Calculated properties

| Crystal | Symmetry | Theory | Result | expt. |
|---|---|---|---|---|
| CaSn8 | R-3m | DFT-r2SCAN | enthalpy of formation -0.14 eV per atom | - |
| Si2Te3 | R-3 | rev-vdW-DF2 | theoretical density 4.45 g/cm3; energy relative to the most stable decomposition products 7 meV per atom | Si2Te3 (hexagonal, P-31c): density = 4.5 g/cm³ |
| VSb | Cmcm | r2SCAN+rVV10 | enthalpy of formation -0.28 eV per atom | - |
| La4AsO2 | C2/m | r2SCAN+rVV10 | mean atomic volume 25.6 Å^3/atom | - |